Calculated properties

Compound & Space group & Case & Theory & Remark & Result & measured \\
\hline
MoB-type tungsten monoboride & - & uniaxially strained by +4.5% along [100] & TM & - & optical reflectivity at a wavelength of 589 nm 61.21 %; refractive index n (λ = 589 nm) 3.411; 589 nm extinction coefficient 3.964; refractive index n (λ = 193 nm) 2.208; 193 nm extinction coefficient 2.558 & - \\
NpP & P63/mmc & - & HSE & - & mean density of states in a window of roughly ±0.2 eV centred on E$_{F}$ 0.240 states/eV per atom; DOS spin polarization near E$_{F}$ 74.36 %; largest atomic spin magnetic moment 3.519 μ_B & NpP (NaCl type, Fm-3m): ordered moment 1.8 μB (for Np, smaller of two moments in 3+3- structure) \\
monoclinic CaIn$_{2}$O$_{6}$Si & #9 & under 2 GPa & GGA-PBEsol & - & average volume per atom 12.7 Å³/atom & - \\
triclinic Cu$_{2}$S$_{2}$Se$_{2}$TiZn & #1 & - & r²SCAN & - & ΔE$_{f}$ -0.82 eV per atom & - \\
cadmoselite (cadmium(II) selenide) & - & shear strain of +4.5% between the [11$\bar{2}$0] and [0001] directions & HSE & - & average nearest-neighbor distance ⟨d$_{NN}$⟩ 2.655 angstrom; shortest Cd nearest-neighbour distance 2.655 angstrom; distance from Cd to its farthest first-shell neighbor 2.666 angstrom & - \\
monoclinic AlGaTe$_{2}$ & #8 & (001) in-plane biaxial strain of +1.5% & GLLB-SC & doubtful & CBM effective mass 0.31 m_e & - \\
Y2Pt6B & Fm-3m & - & GGA-PBEsol & without LO-TO splitting & highest Γ-point phonon frequency 534 1/cm & - \\
cubic InNi$_{4}$Zr & #216 & - & GGA-PBEsol & - & mean density of states in a window of roughly ±0.2 eV centred on E$_{F}$ 0.851 states/eV per atom & - \\